First-principles data

ZnGa(CN2)N [P-421m] by r2SCAN+rVV10 → magnetic moment per atom 0.00 μB per atom
tetragonal Be3As4Se [P-4m2] by HSE → calculated E_g^dir 0.73 eV